DFT results

tetragonal O6Sr2TiZr [I4/m, no. 87], P = 8 GPa by r²SCAN+rVV10 → volume per atom 12.3 Å³ per atom
Ba2TiTaO6 [P4/mmm], -1% biaxial strain in the (001) plane by PBEsol → volume per atom 13.0 Å³ per atom